DFT results

r²SCAN and r²SCAN+rVV10 predicts that S3 Se1 W2 (No. 6) has an electronic permittivity of 11.0, an ionic permittivity of 0.05, a refractive index of 3.31, a birefringence of 1.302, a reflectance below the gap of 0.288 and an electronic polarisability of 20.7 Å³ per formula unit.
HSE06 + SOC predicts that p-type transport in Ag1 F3 Mg1 (No. 167) (remark: The holes are so heavy that they may hop rather than move in bands, which the calculation assumes) has a Seebeck coefficient at 600 K (doping 1e+18 per cm³) of 920 μV/K, a Seebeck coefficient at 600 K (doping 1e+19 per cm³) of 722 μV/K, a Seebeck coefficient at 600 K (doping 1e+20 per cm³) of 523 μV/K and a Seebeck coefficient at 600 K (doping 1e+21 per cm³) of 325 μV/K.
r2SCAN meta-GGA gives B2 Co1 Y1 (No. 62) (at a temperature of 300 K) a lattice thermal conductivity within one 100 nm grain (a) of 12 W/(m K), a lattice thermal conductivity within one 100 nm grain (b) of 14 W/(m K) and a lattice thermal conductivity within one 100 nm grain (c) of 13 W/(m K).
r2SCAN meta-GGA gives ZrTe (P-6m2) a rms displacement at 298 K (Zr, c) of 0.061 Å, a rms displacement at 298 K (Zr, perpendicular to c) of 0.072 Å, a rms displacement at 298 K (Te, c) of 0.064 Å and a rms displacement at 298 K (Te, perpendicular to c) of 0.069 Å.